First-principles data

r2SCAN predicts that HfPdAu in No. 129 has a real permittivity ε′ at 633 nm of 12 and an ε2 at 633 nm of 11.
r2SCAN predicts that Ca3Zn8Ga3 in No. 71 has a real permittivity ε′ at 633 nm of -14 and an ε2 at 633 nm of 25.
r²SCAN+rVV10 predicts that Y5Sb4Te in No. 139 has a real permittivity ε′ at 633 nm of 9.3 and an ε2 at 633 nm of 11.
r2SCAN gives Na3PtH4 in No. 63 a real permittivity ε′ at 633 nm of -0.22 and an ε2 at 633 nm of 1.5.
r2SCAN predicts that MgAuZn in No. 63 has a real permittivity ε′ at 633 nm of -10 and an ε2 at 633 nm of 22.
r2SCAN gives YPd6Zn5 in No. 65 a real permittivity ε′ at 633 nm of -6.2 and an ε2 at 633 nm of 15.
r2SCAN predicts that YNiPd in No. 74 has a real permittivity ε′ at 633 nm of -8.1 and an ε2 at 633 nm of 29.
r2SCAN predicts that Zr4In2N in No. 141 has a real permittivity ε′ at 633 nm of 6.5 and an ε2 at 633 nm of 24.
r2SCAN gives ZrGeSi in Cmcm a real permittivity ε′ at 633 nm of 8.5 and an ε2 at 633 nm of 30.
r²SCAN+rVV10 predicts that La4Sb2N in No. 139 has a real permittivity ε′ at 633 nm of 6.1 and an ε2 at 633 nm of 7.3.
r2SCAN gives Sc3MgCu8 in No. 156 a real permittivity ε′ at 633 nm of -9.0 and an ε2 at 633 nm of 15.
r2SCAN gives MgCu4As2 in No. 136 a real permittivity ε′ at 633 nm of 15 and an ε2 at 633 nm of 20.
r2SCAN predicts that RhAuSb4 in No. 14 has a real permittivity ε′ at 633 nm of 5.1 and an ε2 at 633 nm of 39.
r2SCAN predicts that ordered Mg0.75Zn0.25Zr3 in No. 123 has a real permittivity ε′ at 633 nm of -5.3 and an ε2 at 633 nm of 20.
r²SCAN+rVV10 gives La3Te2S in No. 164 a real permittivity ε′ at 633 nm of -0.15 and an ε2 at 633 nm of 3.3.
r2SCAN gives ErNiSi2 in No. 63 a real permittivity ε′ at 633 nm of 5.7 and an ε2 at 633 nm of 17.
r2SCAN predicts that Zr3IrAu2Al3 in No. 189 has a real permittivity ε′ at 633 nm of 5.3 and an ε2 at 633 nm of 21.
r2SCAN predicts that YRhSi3 in No. 65 has a real permittivity ε′ at 633 nm of 3.4 and an ε2 at 633 nm of 13.
r2SCAN gives Zr2Ti3Si4 in No. 14 a real permittivity ε′ at 633 nm of 5.2 and an ε2 at 633 nm of 19.
r2SCAN predicts that ordered Sr0.75Ca0.25Au in No. 229 has a real permittivity ε′ at 633 nm of -4.6 and an ε2 at 633 nm of 4.6.
r2SCAN gives Ba2Ru4Ge3As in Amm2 a real permittivity ε′ at 633 nm of 6.4 and an ε2 at 633 nm of 12.
r2SCAN gives IrPdCuGa in F-43m a real permittivity ε′ at 633 nm of -2.1 and an ε2 at 633 nm of 18.
r2SCAN predicts that Ag2Au3In in No. 65 has a real permittivity ε′ at 633 nm of -16 and an ε2 at 633 nm of 9.4.
r2SCAN predicts that LaNi2In3 in No. 191 has a real permittivity ε′ at 633 nm of -3.3 and an ε2 at 633 nm of 16.